Computed values

r2SCAN run on HfAs₂ [No. 62] finished: mean Bader basin volume V_Bader of Hf = 13.5 Å3, mean Bader basin volume V_Bader of As = 21.5 Å3
r2SCAN run on Sc2SiSb [Cmcm] finished: mean Bader basin volume V_Bader of Sc = 12.1 Å3, mean Bader basin volume V_Bader of Si = 26.8 Å3, mean Bader basin volume V_Bader of Sb = 35.8 Å3
r2SCAN+U+rVV10 run on CdCuCs₂Br₆ [No. 139] finished: mean Bader basin volume V_Bader of Cs = 37.4 Å3, mean Bader basin volume V_Bader of Cu = 12.2 Å3, mean Bader basin volume V_Bader of Cd = 17.1 Å3, mean Bader basin volume V_Bader of Br = 35.1 Å3
r2SCAN run on In₂WTi₅ [No. 139] finished: mean Bader basin volume V_Bader of Ti = 12.8 Å3, mean Bader basin volume V_Bader of W = 28.6 Å3, mean Bader basin volume V_Bader of In = 24.8 Å3